Computed values

| crystal | symmetry | theory | mean atomic volume [A^3/atom] |
|---|---|---|---|
| Ni3MnFe2O8 (nickel manganese iron oxide) | Imma, orthorhombic | hybrid DFT (HSE06) | 10.2 |